First-principles data

| formula | space group | theory | top of the filled d band [eV] |
|---|---|---|---|
| AuAl | P21/m | GGA-PBEsol | -3.89 |